Calculated properties

Task: estimate the r2SCAN+rVV10 result for Rb2Pu2ZrSe6 (C2/m).
Answer: effective electron mass in the b direction 2.6 m_0 and electron mass parallel to the a-axis 6.0 m_0

Q: What does r2SCAN meta-GGA give for monoclinic GeNb$_2$O$_6$ (Cc, no. 9)?
A: The effective electron mass in the b direction is 2.2 m_0, the electron effective mass at 10° from the normal to the ab plane is 2.4 m_0 and the electron m* at 10° relative to the a axis is 6.7 m_0.

Q: What does r2SCAN+U give for Co2P2O7 (P-1)?
A: The m$_e$* at 8° from the (100) plane normal is 20 m_0 and the m$_e$* (18° from [001]) is 27 m_0.

Task: estimate the r2SCAN+rVV10 result for triclinic Sr$_2$InS$_4$ (P$\bar{1}$, no. 2).
Answer: electron mass parallel to the a-axis 0.29 m_0, electron effective mass at 12° from [01$\bar{1}$] 8.0 m_0 and electron effective mass at 4° from [011] 11 m_0

Q: What does r2SCAN+rVV10 give for triclinic Tl2UBr6 (P-1, triclinic)?
A: The m$_e$* at 16° from the (100) plane normal is 7.7 m_0, the electron effective mass at 15° from the normal to the ab plane is 8.2 m_0 and the m$_e$* at 16° from b is 17 m_0.

Q: What does r2SCAN meta-GGA give for monoclinic La$_3$CuO$_6$ (P2/m, no. 10)?
A: The effective electron mass in the b direction is 1.0 m_0 and the electron mass parallel to the a-axis is 2.5 m_0.

Task: estimate the r2SCAN meta-GGA result for triclinic Li$_6$Be$_3$(BO$_3$)$_4$ (P$\bar{1}$, no. 2).
Answer: electron effective mass at 7° from the normal to the ac plane 0.56 m_0, electron m* at 4° relative to the a axis 0.86 m_0 and m$_e$* (15° from [001]) 1.0 m_0

Q: What does r2SCAN+rVV10 give for ThGeI6 (P-31m)?
A: The electron effective mass in the ab plane is 1.7 m_0 and the effective electron mass in the c direction is 0.87 m_0.

Task: estimate the r2SCAN+rVV10 result for rhombohedral Mg$_2$AsI (R$\bar{3}$m, no. 166).
Answer: electron effective mass in the ab plane 0.29 m_0 and effective electron mass in the c direction 0.26 m_0

Task: estimate the r2SCAN+rVV10 result for triclinic C$_{11}$H$_{14}$OS (P$\bar{1}$, no. 2).
Answer: electron effective mass at 6° from [1$\bar{1}$0] 3.1 m_0, electron effective mass at 3° from [111] 8.6 m_0 and electron effective mass at 6° from [11$\bar{1}$] 39 m_0

Q: What does r2SCAN+U give for monoclinic CaMnF$_6$ (C2/m, no. 12)?
A: The effective electron mass in the b direction is 4.5 m_0, the effective electron mass in the c direction is 5.0 m_0 and the m$_e$* (⊥ bc) is 10 m_0.

Q: What does r2SCAN meta-GGA give for monoclinic CsAu$_2$F$_7$ (C2/c, no. 15)?
A: The electron m* at 17° relative to the a axis is 1.3 m_0 and the electron effective mass at 17° from the normal to the ab plane is 28 m_0.